Calculations on the reaction Hf(MeCp)2Me(OMe) → C14H19HfO* + H* (by C-H scission; Hf(MeCp)2Me(OMe) = methoxo(methyl)bis(methylcyclopentadienyl)hafnium) at a full inhibitor layer of acetylacetone (enol) (bound by Hacac → C5H7O2* + ½ H2; 2.5 per nm²) on bare Ru(0001) (1.57 nm² cell) with rev-vdW-DF2//r²SCAN+rVV10 (remark: not checked against measurements) yield a transition-state level, with the zero of energy at the separated reactants of 0.98 eV, an activation energy from the adsorbed state of 1.84 eV, a shift of the transition-state energy by the inhibitor, inhibited less uninhibited surface, each at its best site of 2.70 eV and an energy change of reaction from isolated reactants to adsorbed products of 0.71 eV.
With r²SCAN+rVV10, we obtain for the reaction O-[C6H15Si]* + MoO2Cl2 → O-MoOCl2(O[C6H15Si])* at a full inhibitor layer of butyl(dimethylamino)dimethylsilane (bound by SiMe2(nBu)(NMe2) + H* → SiC6H15* + C2H7N; 2.7 per nm²), less one molecule per cell, on amorphous Al2O3 surface with an OH density of 7.2 nm⁻² (1.11 nm² cell) (remark: not checked against measurements; an unconfirmed saddle; one patch of a glass that a learned potential made; the reference layer relaxed to a lower form; the slab has a lower form) a transition-state level, with the zero of energy at the separated reactants of 0.20 eV and an activation energy from the adsorbed state of 1.21 eV.
Calculations on the reaction [C4H4N]* + HfCp(NMe2)3 → NMe2* + [C4H4N]Hf(C5H5)(NMe2)2 (HfCp(NMe2)3 = (cyclopentadienyl)tris(dimethylamido)hafnium) at a full inhibitor layer of pyrrole (bound by pyrrole + OH* → C4H4N* + H2O; 3.3 per nm²) on amorphous HfO2 surface with an OH density of 6.7 nm⁻² (1.19 nm² cell) with rev-vdW-DF2//r²SCAN+rVV10 (remark: not checked against measurements; an unconfirmed saddle; one patch of a glass that a learned potential made) yield a transition-state level, with the zero of energy at the separated reactants of 0.54 eV and an activation energy from the adsorbed state of 1.40 eV.
Calculations on the reaction [C2H2O2]H* + RuO4 → [C2H2O2]ORuO2(OH)* at a full inhibitor layer of acetic acid (bound by AcOH + OH* → C2H3O2* + H2O; 3.4 per nm²) on amorphous SiO2 surface with an OH density of 4.1 nm⁻² (1.45 nm² cell) with optB88-vdW//r²SCAN+rVV10 (remark: not checked against measurements; one patch of a glass that a learned potential made; the slab has a lower form) yield a transition-state level, with the zero of energy at the separated reactants of 0.81 eV, an activation energy from the adsorbed state of 1.44 eV and an energy change of reaction from isolated reactants to adsorbed products of -0.91 eV.
With r²SCAN+rVV10, we obtain for the reaction [C6H6N]* + HfCp2Cl2 → Cl* + [C6H6N]Hf(C5H5)2Cl (HfCp2Cl2 = dichlorobis(cyclopentadienyl)hafnium) at a full inhibitor layer of aniline (bound by aniline → C6H6N* + ½ H2; 5.4 per nm²), less one molecule per cell, on bare Cu(111) slab (1.48 nm² cell) (remark: not checked against measurements; a surface atom is drawn up, over an unknown barrier; an inhibitor lifts off the surface, over an unknown barrier; an unconfirmed saddle) a transition-state level, with the zero of energy at the separated reactants of 1.75 eV and an activation energy from the adsorbed state of 2.40 eV.
With HSE06-D3(BJ)//r²SCAN+rVV10, we obtain for the reaction N-H* + HfCp(NMe2)3 → N-Hf(C5H5)(NMe2)2* + HNMe2 (HfCp(NMe2)3 = (cyclopentadienyl)tris(dimethylamido)hafnium) at a full inhibitor layer of acetylacetone (enol) (bound by Hacac + NH2* → C5H7O2* + NH3; 3.4 per nm²), less one molecule per cell, on amorphous Si3N4 with surface densities of 4.3 NH2 and 4.3 NH per nm² (1.16 nm² cell) (remark: not checked against measurements; from a constrained structure, not a true saddle; its edge-sharing tetrahedra may be unusually reactive; one patch of a glass that a learned potential made; the slab has a lower form) a transition-state level, with the zero of energy at the separated reactants of 1.50 eV, an activation energy from the adsorbed state of 2.38 eV and a shift of the transition-state energy by the inhibitor, inhibited less uninhibited surface, each at its best site of 2.09 eV.
Calculations on the reaction WCl5 → WCl4* + Cl* at a full inhibitor layer of acetylacetone (enol) (bound by Hacac → C5H7O2* + ½ H2; 2.7 per nm²) on bare W(110) slab (1.48 nm² cell) with rev-vdW-DF2//r²SCAN+rVV10 (remark: not checked against measurements; the top may be a constrained point on the way into the layer) yield a transition-state level, with the zero of energy at the separated reactants of 0.42 eV.
With r²SCAN+rVV10, we obtain for the reaction O-H* + Hf(NMe2)4 → O-Hf(NMe2)3* + HNMe2 (Hf(NMe2)4 = tetrakis(dimethylamido)hafnium) at a full inhibitor layer of 3-hexyne (bound by hexyne + H* → C6H11*; 2.7 per nm²) on amorphous TiO2 surface with an OH density of 4.1 nm⁻² (1.46 nm² cell) (remark: not checked against measurements; an unconfirmed saddle; one patch of a glass that a learned potential made) a transition-state level, with the zero of energy at the separated reactants of 0.13 eV, an activation energy from the adsorbed state of 0.80 eV and a shift of the transition-state energy by the inhibitor, inhibited less uninhibited surface, each at its best site of 2.32 eV.